Calculated properties

## amorphous In-Ga oxide (In:Ga = 1:2), In atom (bonded to 6 O; to 5 O without the defect; 2.58 Å from the defect) at interstitial H (charge +1; as a hydroxyl; nearest metals Ga at 2.4 Å, In at 2.6 Å, In at 2.7 Å, In at 3.0 Å and Ga at 3.1 Å)
r2SCAN results
remark: such values missed their lab check, which had only other elements; a learned potential made the glass
¹¹⁵In quadrupolar coupling constant C_Q: 178 MHz
quadrupolar asymmetry parameter η_Q: 0.69

## IGZO (InGaZnO4) in P2/m, monoclinic, W_Ga, Ga and Zn ordered in rows, charge +2, spin 1/2, about Cs symmetry, nucleus: O with 1 W at 1.86 Å and 2 Zn at 2.06 Å, 1.86 Å from the atom with the most spin
PBEsol on HSE06 geometries results
remark: sensitive to the k-mesh
¹⁷O Fermi contact term: -5.67 MHz
¹⁷O anisotropic HFCC A_aniso (A∥ = A_iso + 2A_aniso): -9.36 MHz
¹⁷O C_Q: 3.99 MHz
integrated spin magnetization in the atom's Voronoi volume: 0.064 electrons

## aqueous conversion of [WO2(H2SiO4)(H3SiO4)(OH)(H2O)]²⁻ (distorted octahedral, singlet, ligand bound by 2 O, protonated at O ×5) to [WO2(H2SiO4)(H3SiO4)(OH)]²⁻ (octahedral, singlet, ligand bound by 3 O, protonated at O ×5), balanced by liquid water; ligand, in any protonation state: silicate
r²SCAN-D4/SMD//B3LYP-D4 with no outer waters results
remark: not checked against measurements
standard Gibbs free energy change at 25 °C: 1.7 kJ/mol

## one Nb atom on free-standing monolayer 1H-MoSe2 with one Se vacancy in the upper face, where it lands from below
r²SCAN+rVV10 results
remark: this method missed its lab check
z coordinate relative to the sheet's mid-plane: -3.11 angstrom

## zirconium carbide (ZrC) in Fm-3m, cubic, Sn_i
r2SCAN results
remark: not checked against measurements; it pushes an atom of C off its site
dissolution energy of Sn, referenced to bulk Sn: 8.61 eV

## amorphous Ta2O5 sandwiched between TiN(001) electrodes with 5.2 additional O atoms/nm², Ti atom (bonded to 1 O at 1.81 Å and 5 N at 2.04 to 2.23 Å; bonded to the added O; in the electrode's outer plane) at interstitial O (1.8 Å into the amorphous Ta2O5 from the electrode's outer plane) in a stack
r²SCAN ΔSCF results
remark: atoms' shifts narrowly missed their lab check; one small model of the interface; includes a wider rearrangement of the stack; atoms move off their sites
Fermi-level-referenced Ti 2p3/2 binding energy (calibrated with one measured line): 455.95 eV
ΔBE of Ti 2p (reference: mean line inside the electrode, defect absent): 0.89 eV

## amorphous mixed oxide of indium, gallium and zinc in the atomic proportions 10:1:1, In atom (bonded to 6 O; 3.72 Å from the defect) at interstitial H (charge -1; as a hydroxyl; nearest metals In at 2.5 Å, In at 2.7 Å, In at 2.8 Å, Ga at 2.8 Å and Ga at 2.9 Å)
r2SCAN results
remark: such values missed their lab check, which had only other elements; a learned potential made the glass; it may ionize in a larger cell; metals trap two of the electrons, and in HSE06 such forms are almost never as stable as charge +1
¹¹⁵In quadrupolar coupling constant C_Q: 141 MHz
quadrupolar asymmetry parameter η_Q: 0.88

## bare TiC(100) surface, ordered monolayer of the thiol C8H18S (R-SH → RS* + ½ H2, R = octyl), 3.57 molecules/nm², 1 per cell
r²SCAN+rVV10 on rev-vdW-DF2 geometries results
remark: not checked against measurements
ΔE_rxn per molecule (vs uncoated surface + gas, negative if favourable): -1.55 eV
substrate work function before coating: 4.57 eV

## (CH3)3CNH2 on the Rh(111) surface at a hexafluoroacetylacetonate precoverage of 1.3 nm⁻², 1.57 nm² cell, hfac: hexafluoroacetylacetonate
rev-vdW-DF2 results
remark: this method missed its lab check on clean surfaces
energy of adsorption (negative = exothermic): -1.86 eV

## reaction Ni(cyclo[CCHCHCHCH])(Cp)* → Ni(Cp)* + cyclo[CCHCHCHCH]* on Al/Ni-terminated NiAl(110)
harmonic transition-state theory on rev-vdW-DF2 results
remark: this method missed its lab check on barriers; an adsorbate's ring lies on the surface, and has nearly left its metal; the saddle has no imaginary mode on a rigid slab
log10 of the rate constant of the forward reaction in s⁻¹ at 200 °C: 7.6
log10 of the rate constant of the forward reaction in s⁻¹ at 300 °C: 8.5
log10 of the rate constant of the forward reaction in s⁻¹ at 400 °C: 9.1

## c-boron nitride, H_i, spin state with total moment 1 μB for defect charge 0 and 0 μB for defect charge -1, metastable form of the defect at charge 0
HSE06 results
remark: such values missed their lab check
emission bandwidth at 0 K for electron capture by a center of charge 0: 0.54 eV
photoluminescence linewidth at 0 K for recombination of a valence-band hole with the defect in charge state -1: 0.82 eV

## Rh_5 cluster on the clean m-ZrO2(-111) surface, lowest total energy among the structures sampled, no cluster-surface reaction
r²SCAN+rVV10 results
remark: this method missed its lab check; rests on an intact structure that is metastable against reacting with the surface
energy gain per atom on clustering of isolated adatoms (positive if clustering is favorable): 1.17 eV
energy cost of splitting off one atom as an isolated adatom: 1.79 eV